Crystal & System & Method & Remark & Log10 of the net rate per site in s⁻¹, ignoring competing reactions (250 °C) & Log10 of the net rate per site in s⁻¹, ignoring competing reactions (400 °C) & Log10 of the net rate per site in s⁻¹, ignoring competing reactions (550 °C) \\
\hline
OH-terminated amorphous SiO₂ (4.1 OH nm⁻²) & reaction MoF6 → MoF5* + F* at a full inhibitor layer of butylphosphonic acid (bound by BuPO3H2 + OH* → PC4H10O3* + H2O; 3.4 per nm²), 1.45 nm² cell, gas at 10 Pa & transition-state theory on r²SCAN+rVV10 & not checked against measurements; an unconfirmed saddle; one patch of a glass that a learned potential made; the product can fall back, so it assumes a further step that takes 1 s; the slab has a lower form; with estimated vibrations & -13.9 & -13.5 & -13.3 \\